DFT results

Formula & Space group & Theory & Cell volume per atom [Å³/atom] \\
\hline
Fe$_2$Ga$_8$Sm & Pbam & r2SCAN & 16 \\
HfMgO$_6$Y$_2$ & P2$_1$/c & r2SCAN & 12 \\
Ag$_2$InTi & Fm-3m & r2SCAN & 18 \\
CaZrIr2Al & I-4m2 & r2SCAN & 20 \\
CoMgZr & Cmcm & r2SCAN & 19 \\
Ba$_4$NpS$_6$ & R-3c & r2SCAN+rVV10 & 30 \\
RbGaUCl6 & P-31c & r2SCAN+U & 36 \\
CoCsO$_3$Yb & Cmcm & r2SCAN+U & 18 \\
Br$_8$Mg$_2$MnNa & P2/m & r2SCAN+U+rVV10 & 27 \\
Al$_2$La$_3$O$_9$Sc & P-3m1 & r2SCAN & 12 \\
Sc5Mo2C7 & Cmmm & r2SCAN & 13 \\
CSc$_3$Si & Cmcm & r2SCAN & 17 \\
CaGe$_2$IrMn & I-4m2 & r2SCAN & 18 \\
HfNiRuSc & F-43m & r2SCAN & 16 \\
CCo$_3$GeSc & P6/mmm & r2SCAN & 11 \\
AsC$_2$SbZr$_4$ & P-6m2 & r2SCAN & 17 \\
CaLaPd$_2$ & Pmc2$_1$ & r2SCAN & 24 \\
AgCdInS$_3$ & Cm & r2SCAN+rVV10 & 25 \\
C$_{15}$H$_{13}$KN$_2$OS$_2$ & P-1 & r2SCAN+rVV10 & 11 \\
NbRh5 & Cmmm & r2SCAN & 14 \\
TlAg3Br2Cl6 & C2/m & r2SCAN+rVV10 & 25 \\
Rb2PdCl2F4 & I4/mmm & r2SCAN & 20 \\
As$_2$GaPd$_7$Te$_2$ & I4/mmm & r2SCAN & 19 \\
PdPt$_6$Ta & P4/mmm & r2SCAN & 15 \\